Computed values

HSE06 hybrid DFT gives wurtzite AlN with Er on 41.7% of the cation sites (stress-free, one quasi-random Al28Er20N48 cell) (remark: the same calculation in r2SCAN+rVV10 missed its lab check) an optical permittivity perpendicular to c of 5.03 and an optical permittivity along c of 5.17.
r2SCAN meta-GGA predicts that wurtzite Al0.67Sc0.33N containing 16.7 at.% yttrium relative to total cations ((0001) film, ε_xx = ε_yy = -1%, single SQS cell (Al24Sc16Y8N48)) (remark: the same calculation in r2SCAN+rVV10 missed its lab check) has an optical permittivity perpendicular to c of 5.36 and an optical permittivity along c of 5.53.
HSE06 hybrid DFT predicts that AlN (wurtzite), Be content 25% and Sn content 25% of cation sites (σ = 0, single SQS configuration, Al24Be12Sn12N48) (remark: the same calculation in r2SCAN+rVV10 missed its lab check) has an optical permittivity perpendicular to c of 4.89 and an optical permittivity along c of 5.07.
r²SCAN+rVV10 gives wurtzite Al0.67Sc0.33N with Zn on 8.33% of the cation sites and Si on 8.33% of the cation sites (stress-free, one quasi-random Al24Sc16Si4Zn4N48 cell) (remark: this method missed its lab check) an optical permittivity perpendicular to c of 5.14 and an optical permittivity along c of 5.40.
r²SCAN+rVV10 predicts that wurtzite Al0.67Sc0.33N with O on 12.5% of the anion sites and compensating vacancies on 4.17% of the cation sites (stress-free, one quasi-random Al30Sc16N42O6 cell) (remark: this method missed its lab check) has an optical permittivity perpendicular to c of 4.73 and an optical permittivity along c of 4.88.
r2SCAN meta-GGA gives AlN (wurtzite), B content 12.5% and Y content 12.5% of cation sites (σ = 0, single SQS configuration, Al36B6Y6N48) (remark: the same calculation in r2SCAN+rVV10 missed its lab check) an optical permittivity perpendicular to c of 4.71 and an optical permittivity along c of 4.80.
HSE06 hybrid DFT predicts that vacancy-compensated Mg-doped wurtzite Al0.75Sc0.25N (Mg on 6.25% of cation sites, vacancies on 2.08% of N sites) (σ = 0, single SQS configuration, Al33Sc12Mg3N47) (remark: the same calculation in r2SCAN+rVV10 missed its lab check) has an optical permittivity perpendicular to c of 4.63 and an optical permittivity along c of 4.85.
r2SCAN meta-GGA predicts that wurtzite ZnO containing 25 at.% cadmium relative to total cations ((0001) film, ε_xx = ε_yy = +1%, single SQS cell (Zn36Cd12O48)) (remark: the same calculation in r2SCAN+rVV10 missed its lab check) has an optical permittivity perpendicular to c of 4.96 and an optical permittivity along c of 4.92.